Calculated properties

## MoS2: monolayer MoS2 with 3 O added, structure 72b878
r2SCAN results
E − E_start: -6.11 eV

## NiPtGe (Pnma, #62), compare: structure
PBEsol against the same structure results
PBEsol energy above the lower-energy polymorph reported for this attempt: 25 meV/atom